First-principles data

1. MgVO3 [Cmcm]: PBEsol+SOC largest spin moment on one atom 0.994 μB, largest orbital moment on one atom, in size 0.024 μB
2. MgZnBi [C2/m], freestanding sheet, 3-layer stack: rVV10 density of states within about 0.2 eV of the Fermi level 0.271 states/eV per atom
3. (010) CoPt2Ge4 surface [C2/m], 8.3 Å thick: SevenNet-l3i5 (machine-learned potential) surface energy 0.86 J/m2
4. Co2Ag2Cu3 [Cm], Pb substitutional on Ag (next to 4 Ag, 5 Co and 3 Cu), substituted fraction x = 1/10: DFT (PBEsol) substitution energy 0.46 eV
5. Li3NbO4 [I-43m], Zn substitutional on Li, substituted fraction x = 1/12: PBEsol+DMFT largest lasting moment of a d shell in the paramagnet 0.803 μB, largest instantaneous moment of a d shell 1.508 μB
6. (100) Zr2AuC surface [Cmcm], 4.9 Å thick: HISS theoretical band gap 0.00 eV
7. (100) ordered Hg0.2Zn0.8Te surface [Imm2], 6.5 Å thick: DFT-LDA electron affinity 3.63 eV
8. Y8PTe4Se3 [R-3m], neutral Te-on-Y antisite (next to 3 Se and 3 Te), 32-atom cell, chemical potentials of the pure elements: r2SCAN meta-GGA (remark: doubtful) defect formation energy 2.38 eV
9. La4Cu3S4O4 [Fmm2], neutral La interstitial, 30 atoms per supercell: r2SCAN meta-GGA largest shift of a host atom 2.579 Å
10. Ti2MoCu [Fm-3m]: DFT-LDA density of states within about 0.4 eV of the Fermi level 0.814 states/eV per atom
11. (001) CuSn2 surface [Pnma], 17.6 Å thick: HSE06 hybrid DFT density of states within about 0.2 eV of the Fermi level 0.334 states/eV per atom
12. (11-20) Sr2NiCu surface [R3m], 6.2 Å thick: HSE06 hybrid DFT theoretical band gap 0.00 eV